r2SCAN+rVV10 gives the reaction PH2C(CH3)3(g) → PHC(CH3)3* + H* (dissociative adsorption) at the two atoms of one dimer (bare Si and bare Si) on H-terminated Si(001)-(2×1) except at the reaction site (2.36 nm² cell) a zero-point vibrational contribution to the activation energy out of the adsorbed precursor state of -0.09 eV, a change in the transition-state energy on including ZPE, versus separated reactants of -0.05 eV, a change in the pre-reaction adsorption energy on including ZPE of 0.05 eV and a zero-point correction to ΔE$_{rxn}$, from the separated reactants to the product of 0.01 eV.